Calculated properties

DFT (r2SCAN) run on Ca-Ir-Pd-Ga compound Ca2IrPd3Ga4 (P-4m2, No. 115), neutral native Ir interstitial, 30 atoms per supercell finished: largest displacement of a host atom = 2.382 Å
AM05 run on calcium lanthanum oxide (CaLaO4) (Cm, No. 8), (010) surface plane, film 6.0 angstroms in thickness finished: work function = 4.06 eV
hybrid DFT (HSE06) run on scandium indium sulfide (ScInS2) (P6_3/mmc, No. 194), (11-20) surface plane, film 5.5 angstroms in thickness finished: γ_surf = 0.62 J/m^2
rVV10 run on calcium lead iodide (Ca2PbI6) (P-31m, No. 162), sheet, 2 monolayers finished: VBM depth below vacuum = 6.47 eV